LiScTe2 (P-3m1) | r2SCAN+rVV10 | lattice thermal conductivity in its worst direction at 300 K by the Boltzmann equation in r2SCAN 1.40 W/(m K) | share of the lattice thermal conductivity that is tunnelling between modes at 300 K by the Boltzmann equation in r2SCAN 4 % | mean width of the phonons, as a share of their frequency, at 300 K by the Boltzmann equation in r2SCAN 5.5 % | ratio of the best direction's lattice thermal conductivity to the worst's at 300 K by the Boltzmann equation in r2SCAN 2.41 | free path beyond which half of the heat is carried at 300 K by the Boltzmann equation in r2SCAN 18.3 nm | mean lattice thermal conductivity with one isotope of each element at 300 K by the Boltzmann equation in r2SCAN 2.76 W/(m K)
HfPtSe2S2 (R-3m) | r2SCAN+D4 | lattice thermal conductivity in its worst direction at 300 K by the Boltzmann equation in r2SCAN 0.71 W/(m K) | share of the lattice thermal conductivity that is tunnelling between modes at 300 K by the Boltzmann equation in r2SCAN 0.0 % | mean width of the phonons, as a share of their frequency, in r2SCAN with dispersion forces at 300 K 1.3 % | ratio of the lattice thermal conductivity in r2SCAN with dispersion forces at 300 K in the best direction to that in the worst 54.4 | free path beyond which half of the heat is carried at 300 K by the Boltzmann equation in r2SCAN 117.5 nm | mean lattice thermal conductivity with one isotope of each element at 300 K by the Boltzmann equation in r2SCAN 27.44 W/(m K)